Relaxed structures from a DFT study of these cases:
- H2 adsorbed on methylated amorphous SiO2 (a model of SiOCH), with 2.8 Si-CH3 and 1.4 OH per nm², carrying the product of O-H* + Mo(cht)(CO)3 → O-Mo(CO)3(cht·H)*
- the reaction Mo(CO)3(cht·H)* + H2 → Mo(CO)2(cht·H)(H2)* + CO on methylated amorphous SiO2 (a model of SiOCH), with 2.8 Si-CH3 and 1.4 OH per nm², carrying the product of O-H* + Mo(cht)(CO)3 → O-Mo(CO)3(cht·H)*
- the reaction Mo(CO)3(cht·H)* + H2 → MoH(CO)3* + cht·H2 on methylated amorphous SiO2 (a model of SiOCH), with 2.8 Si-CH3 and 1.4 OH per nm², carrying the product of O-H* + Mo(cht)(CO)3 → O-Mo(CO)3(cht·H)*
- the reaction Mo(CO)3(cht·H)* + H2 → MoH(CO)3(cht·H)* + H* (with that H on an atom that held the fragment) on methylated amorphous SiO2 (a model of SiOCH), with 2.8 Si-CH3 and 1.4 OH per nm², carrying the product of O-H* + Mo(cht)(CO)3 → O-Mo(CO)3(cht·H)*

They can include metastable forms and reference structures, such as a clean host or a free molecule. Learned potentials proposed many of the starting structures, and made any amorphous part.

A slab (C14H28MoO59Si29), relaxed in r2SCAN+rVV10 with the first 34 atoms held:
131
Lattice="12.0481 0 0 -0.1842 12.0409 0 0 0 30" pbc="T T F"
H 6.495 8.504 6
H 1.397 2.37 6.221
H 5.891 4.253 6.189
H 11.44 11.547 6.235
O 0.269 11.591 6.618
O 0.771 2.226 6.933
O 8.161 3.645 7.092
H 10.633 4.226 7.212
Si 6.606 3.958 7.436
Si 6.571 8.685 7.449
Si 0.771 0.764 7.654
O 7.192 10.182 7.744
H 2.94 4.14 7.884
Si 9.444 3.98 8.027
O 5.941 2.668 8.148
O 7.549 7.546 8.092
O 5.076 8.57 8.086
O 2.237 0.405 8.21
O 6.488 5.182 8.481
O 9.145 0.083 8.704
O 11.695 0.874 8.784
O 9.067 5.368 8.81
O 3.884 10.753 8.875
O 9.703 2.679 8.951
Si 7.654 6.183 8.968
Si 7.948 10.878 9.001
Si 3.326 0.06 9.346
Si 10.2 1.178 9.301
Si 4.285 9.267 9.312
O 8.806 9.659 9.647
O 2.968 8.441 9.835
O 6.863 11.426 10.101
O 5.329 9.28 10.562
O 2.308 11.819 10.685
Si 3.01 4.296 9.327
O 3.025 5.892 9.451
O 4.476 1.161 9.663
Si 5.364 2.517 9.667
O 4.373 3.74 9.991
O 1.79 3.606 10.143
O 7.311 6.463 10.518
Si 2.854 7.017 10.564
O 6.541 2.654 10.793
O 10.32 1.086 10.906
Si 9.193 9.494 11.22
O 1.404 6.78 11.255
O 11.725 3.244 11.549
O 10.663 10.049 11.514
O 4.136 7.025 11.574
Si 1.295 3.306 11.66
O 9.018 7.978 11.724
Si 7.081 11.477 11.714
O 9.044 3.152 11.894
Si 4.972 8.392 11.911
O 7.914 0.862 12.032
Si 10.468 2.316 11.952
Si 7.569 2.426 12.028
Si 7.68 7.093 11.952
Si 2.002 0.293 12.131
O 8.158 10.357 12.103
O 1.977 1.925 12.199
O 0.31 11.841 12.338
O 6.408 7.958 12.518
O 1.685 4.569 12.633
Si 1.153 6.112 12.716
O 5.85 11.287 12.747
Si 11.418 10.632 12.818
O 3.985 9.241 12.864
O 8.015 5.97 13.039
O 11.689 6.136 13.309
O 0.262 9.374 13.319
O 2.722 11.597 13.259
O 10.77 1.814 13.442
O 7.024 2.776 13.516
H 9.21 3.873 13.724
O 1.932 7.163 13.699
Si 3.355 10.267 13.946
O 10.427 11.264 13.946
Si 1.141 8.456 14.326
Si 5.938 11.277 14.412
Si 10.289 0.736 14.569
O 9.174 4.263 14.609
Si 8.514 5.756 14.574
O 8.687 0.975 14.704
H 7.038 9.147 14.696
H 8.252 10.422 14.735
O 6.154 0.759 14.937
Si 7.338 1.87 14.875
Si 11.321 6.442 14.902
O 2.28 9.465 14.875
O 9.734 6.779 14.973
O 4.514 10.713 14.954
C 7.248 10.157 15.054
O 2.204 1.949 15.331
H 6.244 5.46 15.44
O 0.086 7.808 15.372
H 11.45 4.117 15.691
C 7.119 6.041 15.735
H 6.842 7.098 15.71
H 0.254 10.472 15.772
H 0.942 4.978 15.889
O 10.949 0.952 15.973
C 11.903 5.067 15.972
C 1.478 1.565 16.126
H 7.204 10.149 16.146
H 10.204 9.594 16.248
C 7.277 2.753 16.484
H 6.377 3.361 16.579
H 8.152 3.371 16.665
H 7.379 5.788 16.763
C -0.037 10.547 16.81
H 11.668 5.271 17.018
H 9.226 11.614 17.04
C 10.649 10.002 17.156
H 7.229 1.979 17.255
H 2.012 10.733 17.377
Mo 0.239 0.904 17.579
C 0.979 10.767 17.71
H 10.811 9.156 17.831
C 9.678 10.976 17.804
C 11.376 2.568 18.194
H 8.848 10.424 18.265
C 1.67 1.768 18.636
O 10.802 3.438 18.674
C 10.293 11.846 18.846
C 0.727 11.286 19.016
O 2.498 2.344 19.193
H 9.758 0.436 19.362
C 11.509 11.736 19.511
H 1.567 11.383 19.692
H 11.767 0.223 20.457

A slab (C14H30MoO59Si29), relaxed in r2SCAN+rVV10 with the first 34 atoms held:
133
Lattice="12.0481 0 0 -0.1842 12.0409 0 0 0 30" pbc="T T F"
H 6.495 8.504 6
H 1.397 2.37 6.221
H 5.891 4.253 6.189
H 11.44 11.547 6.235
O 0.269 11.591 6.618
O 0.771 2.226 6.933
O 8.161 3.645 7.092
H 10.633 4.226 7.212
Si 6.606 3.958 7.436
Si 6.571 8.685 7.449
Si 0.771 0.764 7.654
O 7.192 10.182 7.744
H 2.94 4.14 7.884
Si 9.444 3.98 8.027
O 5.941 2.668 8.148
O 7.549 7.546 8.092
O 5.076 8.57 8.086
O 2.237 0.405 8.21
O 6.488 5.182 8.481
O 9.145 0.083 8.704
O 11.695 0.874 8.784
O 9.067 5.368 8.81
O 3.884 10.753 8.875
O 9.703 2.679 8.951
Si 7.654 6.183 8.968
Si 7.948 10.878 9.001
Si 3.326 0.06 9.346
Si 10.2 1.178 9.301
Si 4.285 9.267 9.312
O 8.806 9.659 9.647
O 2.968 8.441 9.835
O 6.863 11.426 10.101
O 5.329 9.28 10.562
O 2.308 11.819 10.685
Si 3.023 4.298 9.33
O 3.045 5.894 9.452
O 4.476 1.159 9.661
Si 5.371 2.509 9.67
O 4.385 3.736 9.994
O 1.8 3.621 10.155
O 7.304 6.464 10.516
Si 2.859 7.018 10.565
O 6.543 2.614 10.807
O 10.316 1.082 10.906
O 1.406 6.782 11.246
Si 9.2 9.478 11.212
O 11.726 3.241 11.54
O 10.674 10.04 11.467
O 4.133 7.031 11.583
Si 1.294 3.32 11.667
O 9.021 7.963 11.721
Si 7.09 11.459 11.714
Si 10.467 2.317 11.947
O 9.041 3.144 11.876
Si 4.969 8.399 11.916
Si 7.581 2.404 12.04
Si 7.675 7.087 11.952
Si 1.998 0.307 12.127
O 7.925 0.834 12.085
O 8.163 10.335 12.096
O 1.984 1.941 12.207
O 0.297 11.874 12.319
O 6.407 7.959 12.518
O 1.656 4.587 12.647
Si 1.132 6.135 12.711
O 5.852 11.245 12.733
Si 11.406 10.652 12.77
O 3.972 9.246 12.865
O 7.997 5.952 13.032
O 11.657 6.178 13.276
O 0.279 9.415 13.266
O 2.719 11.617 13.261
O 10.756 1.833 13.446
O 7.066 2.759 13.536
O 1.901 7.191 13.7
H 9.216 3.859 13.797
O 10.35 11.266 13.845
Si 3.348 10.281 13.945
Si 1.118 8.504 14.303
Si 5.964 11.228 14.394
Si 10.35 0.714 14.565
Si 8.484 5.768 14.576
O 9.151 4.278 14.666
H 7.108 9.105 14.664
H 8.278 10.414 14.744
O 6.241 0.704 14.913
O 8.793 1.073 14.904
Si 7.367 1.872 14.911
Si 11.284 6.507 14.863
O 9.693 6.811 14.943
O 2.26 9.496 14.875
O 4.522 10.714 14.945
C 7.275 10.115 15.038
O 0.026 7.883 15.325
H 6.225 5.453 15.469
O 2.122 2.523 15.566
H 11.532 4.193 15.613
H 6.774 7.122 15.633
C 7.082 6.078 15.721
O 11.276 0.722 15.835
H 0.958 5.144 15.879
C 11.914 5.16 15.934
H 7.211 10.094 16.13
H 11.811 10.62 16.122
C 1.347 2.163 16.322
H 6.022 3.19 16.433
C 7.043 2.802 16.458
H 7.734 3.61 16.653
H 7.352 5.898 16.763
H 4.471 0.67 16.951
H 11.636 5.321 16.976
H 1.986 11.167 16.978
H 0.367 9.356 17.157
C -0.013 10.382 17.165
H 7.098 2.09 17.286
H 9.936 10.072 17.326
H 4.339 0.991 17.61
C 1.098 11.265 17.598
Mo 0.01 1.421 17.653
C 10.6 2.766 17.678
O 9.789 3.556 17.875
C 10.74 10.438 17.965
H 9.268 12.009 18.431
C 10.321 11.768 18.547
C 0.766 2.909 18.699
H 10.806 9.737 18.806
C 1.304 11.956 18.772
H 2.501 0.265 18.948
O 1.164 3.844 19.244
C 11.159 0.393 19.568
C 0.527 0.469 19.678
H 10.597 1.06 20.214
H 0.928 1.023 20.518

A slab (C14H30MoO59Si29), relaxed in r2SCAN+rVV10 with the first 34 atoms held:
133
Lattice="12.0481 0 0 -0.1842 12.0409 0 0 0 30" pbc="T T F"
H 6.495 8.504 6
H 1.397 2.37 6.221
H 5.891 4.253 6.189
H 11.44 11.547 6.235
O 0.269 11.591 6.618
O 0.771 2.226 6.933
O 8.161 3.645 7.092
H 10.633 4.226 7.212
Si 6.606 3.958 7.436
Si 6.571 8.685 7.449
Si 0.771 0.764 7.654
O 7.192 10.182 7.744
H 2.94 4.14 7.884
Si 9.444 3.98 8.027
O 5.941 2.668 8.148
O 7.549 7.546 8.092
O 5.076 8.57 8.086
O 2.237 0.405 8.21
O 6.488 5.182 8.481
O 9.145 0.083 8.704
O 11.695 0.874 8.784
O 9.067 5.368 8.81
O 3.884 10.753 8.875
O 9.703 2.679 8.951
Si 7.654 6.183 8.968
Si 7.948 10.878 9.001
Si 3.326 0.06 9.346
Si 10.2 1.178 9.301
Si 4.285 9.267 9.312
O 8.806 9.659 9.647
O 2.968 8.441 9.835
O 6.863 11.426 10.101
O 5.329 9.28 10.562
O 2.308 11.819 10.685
Si 3.022 4.298 9.33
O 3.042 5.895 9.454
O 4.476 1.159 9.661
Si 5.371 2.509 9.671
O 4.385 3.736 9.994
O 1.799 3.623 10.155
O 7.302 6.465 10.514
Si 2.857 7.019 10.567
O 6.543 2.614 10.809
O 10.316 1.081 10.906
Si 9.199 9.478 11.212
O 1.405 6.785 11.251
O 11.725 3.24 11.542
O 10.673 10.04 11.464
O 4.133 7.031 11.583
Si 1.292 3.321 11.667
O 9.02 7.963 11.722
Si 7.09 11.459 11.714
Si 10.467 2.314 11.95
O 9.042 3.143 11.881
Si 4.968 8.399 11.915
Si 7.581 2.403 12.042
Si 7.673 7.087 11.951
Si 1.997 0.308 12.126
O 7.927 0.834 12.084
O 8.162 10.334 12.096
O 1.985 1.943 12.205
O 0.296 11.877 12.315
O 6.406 7.96 12.519
O 1.652 4.588 12.648
Si 1.129 6.136 12.715
O 5.852 11.249 12.734
Si 11.409 10.652 12.766
O 3.971 9.248 12.862
O 7.991 5.948 13.028
O 11.653 6.181 13.279
O 0.289 9.417 13.253
O 2.716 11.618 13.261
O 10.76 1.828 13.449
O 7.068 2.755 13.539
O 1.897 7.188 13.707
H 9.218 3.862 13.8
O 10.354 11.261 13.845
Si 3.348 10.283 13.942
Si 1.117 8.508 14.3
Si 5.964 11.228 14.396
Si 10.354 0.708 14.567
Si 8.478 5.771 14.573
O 9.152 4.284 14.667
H 7.103 9.103 14.665
H 8.277 10.41 14.743
O 6.243 0.702 14.921
O 8.797 1.069 14.903
Si 7.371 1.868 14.914
Si 11.273 6.523 14.862
O 9.681 6.823 14.935
O 2.261 9.496 14.872
O 4.521 10.715 14.944
C 7.273 10.113 15.039
O 0.014 7.9 15.319
O 2.117 2.579 15.444
H 6.221 5.445 15.465
H 11.518 4.215 15.625
H 6.759 7.117 15.626
C 7.074 6.076 15.717
O 11.279 0.71 15.84
H 0.937 5.172 15.915
C 11.892 5.184 15.949
H 7.211 10.093 16.13
H 11.875 10.627 16.136
C 1.363 2.21 16.217
H 6.03 3.183 16.442
C 7.052 2.799 16.461
H 7.74 3.61 16.653
H 7.344 5.899 16.759
H 2.089 11.243 16.836
H 11.593 5.349 16.985
H 0.535 9.397 17.147
C 0.127 10.413 17.164
H 7.115 2.088 17.289
H 5.184 0.082 17.416
H 10.104 10.038 17.476
C 1.239 11.334 17.508
Mo 0.095 1.453 17.603
C 10.636 2.743 17.676
O 9.797 3.496 17.896
C 10.937 10.446 18.05
H 5.087 11.967 18.137
C 0.842 2.984 18.591
C 10.515 11.779 18.626
H 9.45 11.986 18.575
C 1.686 0.015 18.653
H 2.697 0.395 18.755
H 11.084 9.771 18.901
O 1.237 3.939 19.102
C 11.398 0.442 19.59
C 0.768 0.559 19.609
H 10.86 1.106 20.259
H 1.204 1.141 20.411

A slab (C14H28MoO59Si29), relaxed in r2SCAN+rVV10 with the first 34 atoms held:
131
Lattice="12.0481 0 0 -0.1842 12.0409 0 0 0 30" pbc="T T F"
H 6.495 8.504 6
H 1.397 2.37 6.221
H 5.891 4.253 6.189
H 11.44 11.547 6.236
O 0.269 11.59 6.618
O 0.771 2.226 6.933
O 8.161 3.645 7.092
H 10.634 4.226 7.212
Si 6.606 3.958 7.436
Si 6.571 8.685 7.449
Si 0.771 0.764 7.654
O 7.192 10.182 7.744
H 2.94 4.14 7.884
Si 9.444 3.98 8.027
O 5.941 2.668 8.148
O 7.549 7.546 8.092
O 5.076 8.57 8.086
O 2.237 0.405 8.21
O 6.488 5.182 8.481
O 9.145 0.083 8.704
O 11.695 0.874 8.784
O 9.067 5.368 8.81
O 3.884 10.753 8.875
O 9.703 2.679 8.951
Si 7.654 6.183 8.968
Si 7.948 10.878 9
Si 3.326 0.06 9.346
Si 10.2 1.178 9.301
Si 4.285 9.267 9.312
O 8.806 9.659 9.647
O 2.968 8.441 9.835
O 6.863 11.426 10.101
O 5.329 9.28 10.562
O 2.308 11.819 10.685
Si 3.022 4.298 9.33
O 3.041 5.894 9.454
O 4.476 1.159 9.661
Si 5.371 2.509 9.671
O 4.384 3.736 9.995
O 1.799 3.622 10.155
O 7.303 6.466 10.514
Si 2.858 7.019 10.567
O 6.543 2.615 10.809
O 10.316 1.081 10.907
Si 9.199 9.478 11.211
O 1.405 6.785 11.251
O 11.725 3.239 11.543
O 10.673 10.041 11.464
O 4.133 7.03 11.583
Si 1.293 3.32 11.667
O 9.02 7.963 11.722
Si 7.089 11.459 11.714
O 9.043 3.142 11.881
Si 4.968 8.398 11.915
Si 10.468 2.313 11.951
Si 7.581 2.403 12.042
Si 7.673 7.087 11.95
Si 1.998 0.308 12.126
O 7.925 0.834 12.084
O 8.163 10.335 12.096
O 1.985 1.942 12.205
O 0.297 11.877 12.316
O 6.406 7.96 12.519
O 1.654 4.587 12.647
Si 1.13 6.135 12.715
O 5.852 11.247 12.735
Si 11.409 10.651 12.765
O 3.97 9.246 12.861
O 7.991 5.948 13.027
O 11.654 6.179 13.28
O 0.289 9.416 13.251
O 2.718 11.618 13.261
O 10.761 1.827 13.449
O 7.069 2.758 13.539
O 1.898 7.187 13.707
H 9.218 3.863 13.802
O 10.355 11.26 13.846
Si 3.349 10.282 13.942
Si 1.117 8.507 14.299
Si 5.963 11.229 14.398
Si 10.354 0.706 14.567
Si 8.478 5.772 14.572
O 9.153 4.286 14.669
H 7.106 9.105 14.664
H 8.278 10.413 14.744
O 6.242 0.704 14.918
O 8.797 1.069 14.902
Si 7.371 1.868 14.913
Si 11.272 6.523 14.862
O 9.681 6.825 14.933
O 2.261 9.496 14.871
O 4.521 10.712 14.944
C 7.274 10.115 15.04
O 0.015 7.9 15.318
O 2.096 2.59 15.416
H 6.221 5.447 15.463
H 11.51 4.217 15.632
H 6.761 7.119 15.628
C 7.074 6.077 15.717
O 11.275 0.709 15.842
H 0.931 5.172 15.923
C 11.886 5.186 15.953
H 7.214 10.093 16.131
H 11.858 10.619 16.137
C 1.355 2.214 16.198
H 6.036 3.192 16.437
C 7.054 2.798 16.461
H 7.749 3.603 16.658
H 7.343 5.897 16.758
H 2.079 11.228 16.8
H 11.584 5.356 16.988
H 0.524 9.389 17.143
C 0.121 10.407 17.163
H 7.108 2.085 17.288
H 10.098 10.051 17.497
C 1.243 11.322 17.488
Mo 0.105 1.451 17.599
C 10.643 2.737 17.686
O 9.804 3.488 17.911
C 10.941 10.45 18.062
C 1.711 0.008 18.624
C 0.859 2.982 18.58
C 10.537 11.786 18.644
H 9.473 11.997 18.614
H 2.725 0.386 18.709
H 11.091 9.772 18.911
O 1.253 3.938 19.091
C 11.44 0.445 19.597
C 0.811 0.556 19.594
H 10.916 1.111 20.276
H 1.262 1.137 20.389

A slab (C13H30MoO58Si29), relaxed in r2SCAN+rVV10 with the first 34 atoms held:
131
Lattice="12.0481 0 0 -0.1842 12.0409 0 0 0 30" pbc="T T F"
H 6.495 8.504 6
H 1.397 2.37 6.221
H 5.891 4.253 6.189
H 11.44 11.547 6.236
O 0.269 11.59 6.618
O 0.771 2.226 6.933
O 8.161 3.645 7.092
H 10.634 4.226 7.212
Si 6.606 3.958 7.436
Si 6.571 8.685 7.449
Si 0.771 0.764 7.654
O 7.192 10.182 7.744
H 2.94 4.14 7.884
Si 9.444 3.98 8.027
O 5.941 2.668 8.148
O 7.549 7.546 8.092
O 5.076 8.57 8.086
O 2.237 0.405 8.21
O 6.488 5.182 8.481
O 9.145 0.083 8.704
O 11.695 0.874 8.784
O 9.067 5.368 8.81
O 3.884 10.753 8.875
O 9.703 2.679 8.951
Si 7.654 6.183 8.968
Si 7.948 10.878 9
Si 3.326 0.06 9.346
Si 10.2 1.178 9.301
Si 4.285 9.267 9.312
O 8.806 9.659 9.647
O 2.968 8.441 9.835
O 6.863 11.426 10.101
O 5.329 9.28 10.562
O 2.308 11.819 10.685
Si 3.021 4.297 9.329
O 3.041 5.893 9.451
O 4.475 1.16 9.661
Si 5.37 2.51 9.67
O 4.383 3.737 9.994
O 1.8 3.616 10.153
O 7.313 6.458 10.52
Si 2.859 7.018 10.565
O 6.541 2.62 10.805
O 10.319 1.084 10.906
O 1.406 6.78 11.246
Si 9.201 9.481 11.211
O 11.724 3.246 11.542
O 10.677 10.038 11.466
O 4.134 7.029 11.581
Si 1.292 3.318 11.665
O 9.024 7.967 11.721
Si 7.09 11.463 11.714
Si 10.465 2.32 11.945
O 9.04 3.148 11.876
Si 4.97 8.397 11.915
Si 7.578 2.408 12.038
Si 7.682 7.087 11.956
Si 1.999 0.302 12.128
O 7.926 0.84 12.076
O 8.165 10.339 12.096
O 1.976 1.938 12.211
O 0.304 11.857 12.327
O 6.409 7.956 12.516
O 1.663 4.584 12.645
Si 1.141 6.134 12.713
O 5.854 11.257 12.736
Si 11.405 10.641 12.776
O 3.975 9.246 12.863
O 8.017 5.967 13.048
O 11.671 6.175 13.293
O 0.258 9.396 13.289
O 2.727 11.619 13.259
O 10.755 1.829 13.441
O 7.058 2.764 13.532
O 1.914 7.19 13.696
H 9.211 3.861 13.778
O 10.345 11.264 13.842
Si 3.352 10.282 13.945
Si 1.125 8.494 14.313
Si 5.958 11.243 14.399
Si 10.329 0.712 14.552
Si 8.509 5.764 14.59
H 7.101 9.121 14.633
O 9.167 4.269 14.653
H 8.275 10.423 14.782
O 6.218 0.72 14.917
O 8.768 1.053 14.868
Si 7.359 1.874 14.907
Si 11.317 6.484 14.889
O 2.261 9.498 14.871
O 4.523 10.711 14.946
O 9.728 6.79 14.98
C 7.263 10.12 15.04
O 0.064 7.859 15.358
H 6.241 5.472 15.465
H 11.551 4.157 15.614
C 7.11 6.071 15.74
H 6.825 7.124 15.681
O 11.233 0.741 15.837
H 1.005 5.083 15.828
C 11.964 5.115 15.927
H 7.167 10.065 16.128
H 10.881 10.461 16.231
H 1.414 1.514 16.509
H 1.068 2.232 16.489
C 7.1 2.796 16.471
H 6.118 3.272 16.469
H 7.861 3.536 16.684
H 7.373 5.853 16.776
H 1.146 10.333 16.936
H 11.731 5.269 16.982
H 7.1 2.059 17.278
H 11.104 9.109 17.285
C 11.065 10.205 17.279
H 8.991 10.577 17.564
C 0.376 10.694 17.614
Mo 11.895 1.252 17.707
C 10.664 2.756 17.776
O 9.917 3.611 17.987
C 9.91 10.696 18.139
C 10.157 0.087 18.643
H 9.194 0.59 18.649
C 0.857 11.386 18.692
C 0.814 2.573 18.811
H 1.939 11.461 18.76
H 9.809 10.047 19.016
O 1.329 3.42 19.4
C 0.351 0.15 19.666
C 11.028 0.488 19.675
H 10.712 1.221 20.41
H 0.97 0.564 20.452
